1. a-InGaZnO (In:Ga:Zn = 2:1:2), O atom (neighbours In at 2.05 Å (which has 5 O), In at 2.08 Å (5 O), In at 2.15 Å (6 O)), defect-free, quenched sample 3, 1 eV broadening, energy scale calibrated to ZnO's measured peak: LAK with a full core hole on r²SCAN geometries (remark: such values missed their lab check; a learned potential made the glass) onset of the O K-edge absorption (where the cross-section reaches 0.25 Mb) 531.03 eV, centroid of the O K-edge absorption (over 528 to 548 eV) 538.07 eV, peak energy of the O K-edge absorption (1st of 3 peaks) 533.2 eV, peak energy of the O K-edge absorption (2nd of 3 peaks) 537.3 eV, peak energy of the O K-edge absorption (3rd of 3 peaks) 541.4 eV
2. a-InGaZnO (In:Ga:Zn = 1:3:2), O atom (neighbours Zn at 1.89 Å (which has 4 O), Zn at 1.92 Å (4 O), Zn at 2.03 Å (4 O), Ga at 2.07 Å (5 O)), defect-free, quenched sample 4, 1 eV broadening, energy scale calibrated to ZnO's measured peak: r²SCAN with a full core hole (remark: such values missed their lab check; a learned potential made the glass) onset of the O K-edge absorption (where the cross-section reaches 0.25 Mb) 532.40 eV, centroid of the O K-edge absorption (over 528 to 548 eV) 539.08 eV, peak energy of the O K-edge absorption (1st of 3 peaks) 534.3 eV, peak energy of the O K-edge absorption (2nd of 3 peaks) 539.5 eV, peak energy of the O K-edge absorption (3rd of 3 peaks) 541.0 eV
3. a-InGaZnO (In:Ga:Zn = 4:1:1), O atom (neighbours Zn at 1.99 Å (which has 4 O), Ga at 2.10 Å (6 O), In at 2.16 Å (6 O), In at 2.23 Å (5 O)), defect-free, quenched sample 4, 1 eV broadening, energy scale calibrated to ZnO's measured peak: r²SCAN with a full core hole (remark: such values missed their lab check; a learned potential made the glass) onset of the O K-edge absorption (where the cross-section reaches 0.25 Mb) 531.76 eV, centroid of the O K-edge absorption (over 528 to 548 eV) 538.20 eV, peak energy of the O K-edge absorption (1st of 2 peaks) 534.3 eV, peak energy of the O K-edge absorption (2nd of 2 peaks) 539.6 eV
4. amorphous In-Ga-O with In:Ga = 3:1, O atom (neighbours Ga at 1.86 Å (which has 4 O), Ga at 1.92 Å (5 O), In at 2.14 Å (6 O)), defect-free, quenched sample 2, 1 eV broadening, energy scale calibrated to ZnO's measured peak: LAK with a full core hole on r²SCAN geometries (remark: such values missed their lab check; a learned potential made the glass) onset of the O K-edge absorption (where the cross-section reaches 0.25 Mb) 531.74 eV, centroid of the O K-edge absorption (over 528 to 548 eV) 539.20 eV, peak energy of the O K-edge absorption (1st of 5 peaks) 533.3 eV, peak energy of the O K-edge absorption (2nd of 5 peaks) 539.3 eV, peak energy of the O K-edge absorption (3rd of 5 peaks) 541.6 eV, peak energy of the O K-edge absorption (4th of 5 peaks) 544.3 eV
5. a-InGaZnO (In:Ga:Zn = 3:1:1), O atom (neighbours Zn at 1.99 Å (which has 4 O), In at 2.14 Å (6 O), In at 2.23 Å (6 O), In at 2.35 Å (6 O)), defect-free, quenched sample 2, 1 eV broadening, energy scale calibrated to ZnO's measured peak: r²SCAN with half a core hole (remark: such values missed their lab check; a learned potential made the glass) onset of the O K-edge absorption (where the cross-section reaches 0.25 Mb) 531.60 eV, centroid of the O K-edge absorption (over 528 to 548 eV) 538.38 eV, peak energy of the O K-edge absorption (1st of 3 peaks) 533.4 eV, peak energy of the O K-edge absorption (2nd of 3 peaks) 537.2 eV, peak energy of the O K-edge absorption (3rd of 3 peaks) 539.4 eV
6. a-InGaZnO (In:Ga:Zn = 1:1:4), O atom (neighbours Ga at 1.82 Å (which has 4 O), Zn at 1.92 Å (4 O), In at 2.15 Å (4 O); 2.68 Å from the defect) at an O vacancy (charge +2; the missing O was bonded to 2 Ga and 1 Zn; nearest metals Zn at 2.6 Å, Ga at 3.0 Å, Zn at 3.1 Å, Ga at 3.1 Å and In at 3.1 Å), 1 eV broadening, energy scale calibrated to ZnO's measured peak: r²SCAN with half a core hole (remark: such values missed their lab check; a learned potential made the glass; includes a lasting rearrangement of the glass) onset of the O K-edge absorption (where the cross-section reaches 0.25 Mb) 531.96 eV, centroid of the O K-edge absorption (over 528 to 548 eV) 538.92 eV, peak energy of the O K-edge absorption (1st of 3 peaks) 535.7 eV, peak energy of the O K-edge absorption (2nd of 3 peaks) 537.7 eV, peak energy of the O K-edge absorption (3rd of 3 peaks) 546.2 eV
7. reduced-density amorphous InGaZnO$_4$ (ρ = 4.75 g cm⁻³), O atom (of a hydroxyl; neighbours Ga at 1.97 Å (which has 4 O), In at 2.24 Å (5 O), Zn at 2.31 Å (5 O); H at 0.966 Å; 0.97 Å from the defect) at interstitial H (charge +1; as a hydroxyl; nearest metals Ga at 2.4 Å, In at 2.6 Å, Zn at 2.8 Å, Ga at 3.2 Å and Zn at 3.3 Å), 1 eV broadening, energy scale calibrated to ZnO's measured peak: LAK with a full core hole on r²SCAN geometries (remark: such values missed their lab check; a learned potential made the glass) onset of the O K-edge absorption (where the cross-section reaches 0.25 Mb) 532.53 eV, centroid of the O K-edge absorption (over 528 to 548 eV) 539.09 eV, peak energy of the O K-edge absorption (1st of 4 peaks) 534.9 eV, peak energy of the O K-edge absorption (2nd of 4 peaks) 537.9 eV, peak energy of the O K-edge absorption (3rd of 4 peaks) 540.6 eV, peak energy of the O K-edge absorption (4th of 4 peaks) 546.5 eV
8. a-InGaZnO (In:Ga:Zn = 3:1:2), O atom (neighbours In at 2.08 Å (which has 5 O), In at 2.10 Å (5 O), In at 2.16 Å (5 O)), defect-free, quenched sample 1, 1 eV broadening, energy scale calibrated to ZnO's measured peak: LAK with a full core hole on r²SCAN geometries (remark: such values missed their lab check; a learned potential made the glass) onset of the O K-edge absorption (where the cross-section reaches 0.25 Mb) 530.82 eV, centroid of the O K-edge absorption (over 528 to 548 eV) 538.31 eV, peak energy of the O K-edge absorption (1st of 3 peaks) 532.3 eV, peak energy of the O K-edge absorption (2nd of 3 peaks) 536.7 eV, peak energy of the O K-edge absorption (3rd of 3 peaks) 540.8 eV
9. a-InGaZnO (In:Ga:Zn = 2:1:1), O atom (neighbours Zn at 1.93 Å (which has 4 O), In at 2.09 Å (4 O), In at 2.29 Å (5 O), Zn at 2.42 Å (5 O); 2.71 Å from the defect) at an O vacancy (charge +2; the missing O was bonded to 2 In and 1 Ga; nearest metals In at 2.2 Å, Ga at 2.7 Å, Zn at 2.7 Å, In at 2.7 Å and Zn at 3.0 Å), 1 eV broadening, energy scale calibrated to ZnO's measured peak: LAK with a full core hole on r²SCAN geometries (remark: such values missed their lab check; a learned potential made the glass) onset of the O K-edge absorption (where the cross-section reaches 0.25 Mb) 530.07 eV, centroid of the O K-edge absorption (over 528 to 548 eV) 538.10 eV, peak energy of the O K-edge absorption (1st of 7 peaks) 530.3 eV, peak energy of the O K-edge absorption (2nd of 7 peaks) 532.2 eV, peak energy of the O K-edge absorption (3rd of 7 peaks) 533.6 eV, peak energy of the O K-edge absorption (4th of 7 peaks) 535.6 eV
10. amorphous In$_2$O$_3$, O atom (neighbours In at 2.08 Å (which has 6 O), In at 2.13 Å (6 O), In at 2.27 Å (5 O), In at 2.29 Å (6 O)), defect-free, quenched sample 4, 1 eV broadening, energy scale calibrated to ZnO's measured peak: LAK with a full core hole on r²SCAN geometries (remark: such values missed their lab check; a learned potential made the glass) onset of the O K-edge absorption (where the cross-section reaches 0.25 Mb) 531.83 eV, centroid of the O K-edge absorption (over 528 to 548 eV) 537.96 eV, peak energy of the O K-edge absorption (1st of 3 peaks) 533.6 eV, peak energy of the O K-edge absorption (2nd of 3 peaks) 536.0 eV, peak energy of the O K-edge absorption (3rd of 3 peaks) 538.2 eV
11. a-InGaZnO (In:Ga:Zn = 1:3:6), mean spectrum of 32 random O atoms, defect-free, 1 eV broadening, energy scale calibrated to ZnO's measured peak: r²SCAN with a full core hole (remark: such values missed their lab check; a learned potential made the glass) onset of the O K-edge absorption (where the cross-section reaches 0.25 Mb) 532.25 eV, centroid of the O K-edge absorption (over 528 to 548 eV) 538.60 eV, peak energy of the O K-edge absorption (the only peak) 534.8 eV
12. amorphous In-Ga-Zn oxide (In:Ga:Zn = 2:2:1), O atom (of a hydroxyl; neighbours Ga at 1.86 Å (which has 4 O), Ga at 1.92 Å (6 O); H at 0.996 Å; 1.0 Å from the defect) at interstitial H (charge +1; as a hydroxyl; nearest metals Ga at 2.3 Å, Ga at 2.4 Å, Ga at 2.6 Å, Zn at 2.7 Å and In at 2.7 Å), 1 eV broadening, energy scale calibrated to ZnO's measured peak: r²SCAN with half a core hole (remark: such values missed their lab check; a learned potential made the glass) onset of the O K-edge absorption (where the cross-section reaches 0.25 Mb) 535.08 eV, centroid of the O K-edge absorption (over 528 to 548 eV) 540.73 eV, peak energy of the O K-edge absorption (1st of 2 peaks) 537.0 eV, peak energy of the O K-edge absorption (2nd of 2 peaks) 541.2 eV